DFT results

ScCo3B [Pm-3m]
functional: r2SCAN
magnetic moment per atom: 0.1 μB per atom